substitutional Ga on the As site near the interface of Al₂O₃ on In₀.₅Ga₀.₅As(110), 3.1 Å into the In₀.₅Ga₀.₅As from interface 1, the upper (110) face of In₀.₅Ga₀.₅As against Al₂O₃, site bonded to 2 Ga + 2 In by DFT-HSE06 (remark: one site in one model; a metastable level; this method missed its lab check; includes rebonding) -> vertical level above valence band of In0.5Ga0.5As (charge +2 to +1) 0.70 eV, relaxation energy after the vertical transition (charge +2 to +1) 0.63 eV, mass-weighted displacement ΔQ between the charge states (+2/+1) 14.0 amu^½ Å